DFT results

* amorphous HfO2 with 6.7 OH per nm², reaction [C6H6N]* + HfCp(OMe)3 → OMe* + [C6H6N]Hf(C5H5)(OMe)2 (HfCp(OMe)3 = (cyclopentadienyl)trimethoxohafnium) at a full inhibitor layer of aniline (bound by aniline + OH* → C6H6N* + H2O; 4.2 per nm²), less one molecule per cell,, 1.19 nm² cell: r2SCAN+rVV10 (remark: not checked against measurements; from a constrained structure, not a true saddle; one patch of a glass that a learned potential made; the products lie above the transition state) transition-state energy (relative to the separated reactants) -0.13 eV
* clean TiN(100) surface, Mo(CO)6 adsorbed on a full inhibitor layer of pivalic acid (bound by tBuCOOH → C5H9O2* + ½ H2; 3.9 per nm²), less one molecule per cell,, 1.78 nm² cell, gas at 10 Pa: transition-state theory on optB88-vdW//r2SCAN+rVV10 (remark: not checked against measurements; its electronic state is in doubt; with estimated vibrations) log10 of the equilibrium fractional coverage by the intact molecule, ignoring reactions (250 °C) -8.1